Relaxed structures from a DFT study of these cases:
- an O vacancy with 2 N in place of 2 O beside it near the interface of orthorhombic Hf0.5Zr0.5O2(100) on amorphous SiO2
- an O vacancy near the interface of orthorhombic Hf0.5Zr0.5O2(100) on amorphous SiO2

They can include metastable forms and reference structures, such as a clean host or a free molecule. Learned potentials proposed many of the starting structures, and made any amorphous part.

A periodic cell (Hf25N2O171Si37Zr25, charge +1, net moment 1 μB), relaxed in HSE06:
260
Lattice="11.3069 0 0 0.0483 11.343 0 0 0 25.8547" pbc="T T T"
O 8.631 5.886 -0.001
O 9.67 7.973 0.033
O 11.2 10.231 0.024
O 6.726 1.054 0.171
O 2.867 5.975 0.181
O 9.294 1.875 0.286
O 0.316 6.753 0.347
O 4.946 7.628 0.257
O 7.253 8.827 0.275
O 4.888 4.116 0.412
O 2.432 10.896 0.362
Zr 2.402 1.799 0.937
Zr 9.099 4.106 0.949
Hf 1.078 4.931 0.907
Hf 3.548 9.283 1.062
Zr 11.283 8.583 1.196
Zr 4.64 5.819 1.305
Zr 6.82 10.68 1.272
Hf 10.455 0.58 1.414
Hf 5.906 2.767 1.361
Hf 8.217 7.388 1.421
O 4.231 1.604 1.785
O 10.892 3.709 1.842
O 8.779 10.725 1.75
O 6.574 6.199 1.9
O 1.845 8.45 1.898
O 0.915 1.082 2.44
O 7.678 3.322 2.435
O 2.005 3.4 2.424
O 5.321 10.087 2.421
O 8.87 5.604 2.613
O 9.9 7.923 2.571
O 6.473 1.015 2.738
O 3.213 5.585 2.677
O 4.142 7.923 2.686
O 11.021 10.219 2.69
O 5.287 4.035 3.009
O 0.7 6.146 2.963
O 7.48 8.676 2.99
O 3.007 10.747 3.022
O 9.784 1.617 3.09
Zr 4.59 0.506 3.611
Zr 0.245 2.836 3.597
Zr 2.4 7.316 3.613
Zr 7.044 5.112 3.658
Zr 9.254 9.688 3.718
Hf 7.946 1.808 4.003
Hf 3.415 4.07 4.011
Hf 10.297 6.294 4.018
Hf 5.637 8.588 3.977
Hf 1.252 10.871 3.974
O 3.498 1.986 4.47
O 10.339 4.239 4.534
O 5.844 6.537 4.52
O 1.262 8.796 4.535
O 8.104 11.105 4.543
O 0.509 1.27 5.013
O 5.06 10.341 5.045
O 7.298 3.553 5.066
O 2.746 5.807 5.12
O 9.562 8.091 5.06
O 1.664 3.547 5.222
O 6.169 1.297 5.31
O 8.46 5.82 5.263
O 3.939 8.07 5.295
O 10.71 10.367 5.285
O 9.17 2.026 5.739
O 4.692 4.268 5.707
O 0.182 6.545 5.727
O 6.961 8.829 5.697
O 2.488 11.089 5.701
Zr 2.289 1.787 6.264
Zr 9.11 4.074 6.29
Zr 4.563 6.335 6.278
Zr 0.05 8.629 6.266
Zr 6.856 10.901 6.281
Hf 10.33 0.618 6.609
Hf 5.867 2.877 6.635
Hf 1.35 5.132 6.637
Hf 8.108 7.437 6.605
Hf 3.647 9.685 6.618
O 4.123 1.81 7.216
O 10.92 4.024 7.194
O 6.398 6.288 7.216
O 1.892 8.617 7.203
O 8.662 10.827 7.197
O 0.796 1.125 7.574
O 9.87 7.965 7.633
O 7.617 3.466 7.744
O 3.114 5.663 7.662
O 5.405 10.238 7.688
O 6.529 1.166 7.901
O 1.945 3.383 7.892
O 8.785 5.701 7.891
O 4.281 7.951 7.898
O 11 10.203 7.883
O 3.049 10.836 8.321
O 9.736 1.804 8.363
O 5.268 4.032 8.41
O 0.745 6.328 8.352
O 7.499 8.583 8.371
Zr 4.744 0.638 8.931
Zr 0.138 2.86 8.909
Zr 6.971 5.225 8.914
Zr 2.459 7.449 8.851
Zr 9.217 9.731 8.932
Hf 1.218 10.819 9.149
Hf 10.214 6.481 9.202
Hf 7.888 1.943 9.341
Hf 3.44 3.949 9.251
Hf 5.685 8.718 9.304
O 3.499 1.935 9.92
O 10.517 4.484 9.937
O 1.258 8.778 9.865
O 5.911 6.683 10.027
O 8.361 11.319 10.011
O 0.564 1.204 10.074
O 2.729 5.76 10.173
O 9.567 8.14 10.195
O 5.005 10.428 10.309
O 6.171 1.384 10.448
O 8.425 5.949 10.411
O 1.607 3.474 10.53
O 7.277 3.73 10.476
O 3.816 8.157 10.463
O 10.722 10.358 10.499
O 2.319 10.948 10.946
O 9.257 2.289 11.005
O 4.542 4.197 11.023
O 6.977 9.086 10.986
O 0.121 6.715 11.191
Zr 4.362 6.314 11.424
Zr 2.133 1.545 11.452
Zr 9.079 4.283 11.475
Hf 1.222 5.144 11.615
Zr 0.149 8.77 11.634
Hf 9.91 0.471 11.689
Zr 6.675 11.108 11.652
Hf 8.028 7.533 11.756
Hf 3.536 9.572 12.019
Hf 5.89 3.397 12.33
O 8.257 0.042 12.633
O 0.216 1.596 12.561
O 10.908 4.176 12.621
O 2.642 5.899 12.747
O 9.465 8.524 12.659
O 5.801 5.507 12.759
O 8.833 5.869 12.92
N 1.76 9.128 12.948
O 3.245 0.922 13.021
O 5.892 1.423 12.995
N 4.021 7.714 13.02
O 5.07 10.487 13.112
O 1.854 3.388 13.249
O 10.7 10.538 13.169
O 7.87 3.684 13.3
O 6.815 7.74 13.345
Si 0.273 2.938 13.426
Si 4.662 0.649 13.747
O 4.426 3.387 13.663
Si 9.919 9.378 13.971
Si 6.074 6.523 14.077
Si 8.339 4.998 14.221
Si 3.293 6.588 14.292
Si 3.05 3.668 14.423
O 11.101 8.413 14.532
Si 1.389 8.767 14.6
O 11.024 2.821 14.877
O 2.904 5.117 15.018
O 7.091 5.657 14.982
O 4.798 6.697 15.016
O 2.184 7.462 15.051
O 8.836 9.561 15.134
O 4.628 0.826 15.364
O 9.424 4.977 15.412
O 2.719 2.546 15.542
O 0.257 0.502 15.928
O 1.553 9.726 15.922
Si 10.963 1.939 16.223
Si 3.984 1.962 16.369
O 9.524 7.412 16.547
O 9.413 1.75 16.601
O 4.96 3.253 16.554
Si 9.126 8.974 16.639
Si 9.566 5.829 16.812
Si 0.532 10.552 16.869
O 10.432 9.778 17.172
O 7.4 3.141 17.341
O 0.449 2.731 17.375
O 10.91 5.229 17.474
O 7.763 9.188 17.497
Si 5.941 3.646 17.777
O 3.58 1.459 17.857
Si 8.613 2.266 17.902
O 8.461 5.538 17.924
O 5.976 5.205 18.229
Si 11.061 3.848 18.314
O 1.053 11.086 18.316
O 8.039 1.007 18.723
O 9.646 3.176 18.773
O 5.494 2.744 19.038
Si 7.299 5.823 18.979
Si 7.104 8.921 18.974
O 5.492 9.022 19.239
Si 4.193 1.841 19.328
O 7.392 7.383 19.336
O 0.686 4.14 19.57
O 1.263 6.783 19.727
Si 0.412 10.842 19.8
O 10.18 11.268 19.803
Si 8.549 0.081 19.945
O 7.845 9.992 19.94
O 0.524 9.26 19.99
O 4.633 0.488 20.067
O 3.275 2.64 20.412
O 7.477 5.045 20.382
O 3.066 8.648 20.391
Si 1.187 5.351 20.48
Si 1.527 8.154 20.551
Si 4.666 8.741 20.627
O 1.075 0.287 21.026
O 2.678 5.085 21.002
O 8.24 0.857 21.311
O 5.115 4.278 21.255
O 5.177 7.405 21.386
Si 3.594 3.86 21.462
Si 4.696 0.141 21.652
Si 6.629 4.577 21.675
O 5.021 9.907 21.693
O 0.202 5.476 21.759
O 1.045 7.927 22.087
O 7.314 3.223 22.208
O 3.302 0.439 22.366
O 5.845 1.011 22.379
Si 7.338 1.626 22.376
Si 1.708 0.585 22.483
O 6.537 5.732 22.818
Si 0.449 6.629 22.866
Si 5.485 6.965 22.913
O 3.368 3.604 23.049
O 1.376 2.06 23.084
O 1.246 10.884 23.637
O 4.123 6.614 23.701
O 10.396 6.787 23.715
O 8.074 1.373 23.799
O 6.179 8.169 23.774
O 1.616 6.236 23.893
Si 2.46 2.777 24.101
Si 2.853 6.917 24.688
O 3.256 1.678 24.961
O 2.691 8.446 25.183
Si 1.139 11.07 25.226
Si 7.917 1.89 25.286
Si 10.174 6.433 25.291
Si 5.878 8.646 25.268
O 1.83 3.533 25.456
O 10.659 4.78 25.518
O 5.211 10.075 25.649
O 7.431 3.391 25.655
O 0.574 1.185 25.763

A periodic cell (Hf25N2O171Si37Zr25), relaxed in HSE06:
260
Lattice="11.3069 0 0 0.0483 11.343 0 0 0 25.8547" pbc="T T T"
O 9.669 7.967 0.031
O 11.202 10.222 0.025
O 6.73 1.042 0.166
O 2.867 5.968 0.183
O 9.298 1.869 0.289
O 0.32 6.754 0.345
O 4.937 7.621 0.269
O 7.248 8.821 0.275
O 4.887 4.113 0.405
O 2.432 10.897 0.369
Hf 1.075 4.934 0.935
Zr 2.394 1.797 0.95
Zr 9.096 4.104 0.959
Hf 3.543 9.29 1.096
Zr 11.277 8.579 1.207
Zr 4.635 5.807 1.321
Zr 6.818 10.674 1.285
Hf 10.452 0.573 1.427
Hf 5.898 2.761 1.361
Hf 8.211 7.38 1.423
O 8.777 10.721 1.748
O 4.227 1.593 1.778
O 10.89 3.702 1.846
O 6.576 6.183 1.882
O 1.836 8.446 1.904
O 0.913 1.073 2.442
O 7.669 3.311 2.426
O 1.999 3.392 2.423
O 5.307 10.075 2.418
O 8.87 5.595 2.605
O 9.892 7.913 2.571
O 6.465 1.002 2.736
O 3.194 5.58 2.678
O 4.122 7.923 2.704
O 11.012 10.213 2.699
O 5.273 4.033 2.996
O 0.692 6.139 2.958
O 7.469 8.673 2.985
O 2.996 10.733 3.021
O 9.779 1.613 3.089
Zr 4.583 0.495 3.622
Zr 0.241 2.823 3.614
Zr 2.384 7.316 3.637
Zr 7.039 5.104 3.661
Zr 9.249 9.675 3.735
Hf 7.942 1.793 4.011
Hf 3.403 4.067 4.019
Hf 10.291 6.29 4.03
Hf 5.629 8.579 3.989
Hf 1.246 10.858 3.997
O 3.484 1.979 4.457
O 10.34 4.225 4.534
O 5.82 6.527 4.479
O 1.245 8.789 4.545
O 8.106 11.094 4.55
O 0.498 1.259 5.016
O 7.29 3.539 5.046
O 5.045 10.331 5.036
O 2.737 5.808 5.124
O 9.553 8.079 5.055
O 1.657 3.544 5.224
O 8.465 5.801 5.235
O 6.162 1.279 5.3
O 3.942 8.065 5.328
O 10.693 10.358 5.301
O 9.153 2.001 5.743
O 4.665 4.254 5.704
O 0.175 6.542 5.731
O 6.949 8.819 5.701
O 2.474 11.081 5.711
Zr 2.28 1.777 6.271
Zr 9.108 4.064 6.295
Zr 4.553 6.329 6.296
Zr 11.333 8.635 6.318
Zr 6.827 10.89 6.299
Hf 5.845 2.856 6.624
Hf 8.09 7.408 6.593
Hf 10.289 0.579 6.653
Hf 1.352 5.141 6.652
Hf 3.649 9.684 6.664
O 6.411 6.186 7.079
O 4.118 1.733 7.176
O 10.93 4.045 7.205
O 1.871 8.634 7.225
O 8.599 10.786 7.269
O 0.768 1.134 7.581
O 9.818 7.978 7.628
O 7.601 3.469 7.693
O 3.121 5.668 7.676
O 5.393 10.28 7.669
O 6.527 1.179 7.932
O 1.964 3.384 7.896
O 8.792 5.678 7.861
O 10.948 10.213 7.898
O 4.249 8.023 7.967
O 9.735 1.881 8.334
O 0.741 6.353 8.347
O 5.261 3.882 8.398
O 7.414 8.37 8.404
O 3.03 10.85 8.352
Zr 4.744 0.615 8.923
Zr 0.149 2.872 8.908
Zr 6.912 5.216 8.869
Zr 2.461 7.46 8.914
Zr 9.019 9.693 9.086
Hf 1.159 10.811 9.119
Hf 10.192 6.501 9.164
Hf 7.904 2.021 9.32
Hf 3.461 4.004 9.269
Hf 5.682 8.537 9.498
O 5.45 6.348 9.597
O 1.218 8.818 9.842
O 3.508 1.932 9.917
O 8.41 0.176 10.021
O 10.579 4.562 9.988
O 0.557 1.203 10.091
O 2.701 5.757 10.193
O 9.691 8.133 10.193
O 5.072 10.4 10.346
O 7.302 3.751 10.435
O 8.338 6.022 10.389
O 6.184 1.467 10.512
O 1.601 3.451 10.505
O 10.694 10.377 10.513
O 3.617 8.15 10.622
O 7.527 9.39 10.704
O 2.307 10.964 10.945
O 9.326 2.392 10.994
O 4.489 4.183 11.074
O 0.114 6.769 11.18
Zr 2.158 1.587 11.432
O 5.899 7.834 11.4
Zr 9.067 4.365 11.487
Hf 1.143 5.169 11.503
Zr 4.427 6.312 11.514
Zr 0.135 8.796 11.614
Zr 6.79 11.158 11.612
Hf 9.961 0.55 11.664
Hf 7.94 7.596 11.794
Hf 3.516 9.736 11.961
Hf 5.957 3.328 12.21
O 6.183 5.507 12.435
O 0.262 1.627 12.574
O 10.946 4.205 12.644
O 8.33 0.131 12.654
O 2.44 6.01 12.743
O 9.502 8.564 12.651
O 3.333 0.84 12.964
O 5.95 1.404 13.03
O 8.836 5.849 12.962
N 1.921 9.076 13.008
O 5.151 10.426 13.109
O 10.787 10.556 13.133
O 1.931 3.354 13.238
O 7.881 3.628 13.269
Si 0.324 2.973 13.427
O 4.525 3.45 13.628
O 7.137 7.752 13.616
Si 4.744 0.579 13.735
N 4.509 6.968 13.704
Si 6.103 6.547 13.808
Si 9.967 9.423 13.945
Si 8.188 4.975 14.201
Si 3.047 6.405 14.237
Si 3.141 3.586 14.386
O 11.146 8.46 14.535
Si 1.442 8.755 14.619
O 11.107 2.849 14.896
O 6.801 5.527 14.876
O 2.965 5.017 15.073
O 2.141 7.384 15.108
O 8.913 9.64 15.138
O 4.693 0.762 15.359
O 9.209 4.961 15.449
O 2.801 2.463 15.498
O 0.287 0.477 15.931
O 1.614 9.697 15.964
Si 11.014 1.928 16.212
Si 4.053 1.902 16.356
O 5.002 3.216 16.546
O 9.502 7.407 16.51
O 9.457 1.756 16.582
Si 9.154 8.983 16.616
Si 9.52 5.827 16.794
Si 0.566 10.528 16.879
O 10.474 9.742 17.196
O 7.437 3.152 17.337
O 0.493 2.711 17.381
O 10.898 5.195 17.365
O 7.791 9.194 17.491
Si 5.973 3.641 17.765
O 3.634 1.427 17.85
Si 8.651 2.267 17.88
O 8.507 5.566 17.999
O 6.001 5.207 18.207
Si 11.079 3.857 18.267
O 1.071 11.087 18.327
O 8.067 1.011 18.699
O 9.678 3.176 18.755
O 5.518 2.755 19.035
Si 7.3 5.836 18.998
Si 7.115 8.94 18.962
O 5.5 9.049 19.237
Si 4.222 1.843 19.324
O 7.37 7.4 19.341
O 0.691 4.197 19.52
O 1.29 6.813 19.725
Si 0.423 10.856 19.808
O 10.191 11.285 19.813
Si 8.559 0.097 19.937
O 7.855 10.008 19.932
O 0.527 9.275 20.011
O 4.668 0.502 20.081
O 3.284 2.643 20.391
O 7.459 5.06 20.401
O 3.077 8.679 20.4
Si 1.196 5.376 20.465
Si 1.541 8.176 20.565
Si 4.681 8.761 20.631
O 1.083 0.3 21.033
O 2.682 5.083 20.984
O 8.229 0.882 21.294
O 5.112 4.269 21.264
O 5.18 7.42 21.387
Si 3.588 3.856 21.459
Si 4.709 0.155 21.666
Si 6.619 4.584 21.694
O 0.21 5.493 21.742
O 5.041 9.922 21.7
O 1.056 7.933 22.095
O 7.318 3.236 22.223
O 3.307 0.448 22.363
O 5.851 1.026 22.399
Si 7.345 1.637 22.386
Si 1.712 0.59 22.496
O 6.522 5.741 22.829
Si 0.456 6.631 22.871
Si 5.474 6.978 22.921
O 3.351 3.602 23.043
O 1.37 2.064 23.088
O 1.254 10.884 23.642
O 4.11 6.624 23.696
O 10.4 6.779 23.713
O 8.091 1.373 23.798
O 6.166 8.179 23.782
O 1.621 6.233 23.891
Si 2.452 2.782 24.114
Si 2.848 6.922 24.702
O 3.249 1.677 24.959
O 2.686 8.449 25.192
Si 1.14 11.066 25.235
Si 7.922 1.883 25.293
Si 10.177 6.429 25.297
Si 5.865 8.645 25.284
O 1.826 3.536 25.465
O 10.662 4.78 25.526
O 7.432 3.383 25.648
O 5.201 10.073 25.659
O 0.571 1.18 25.764
O 8.632 5.881 25.846
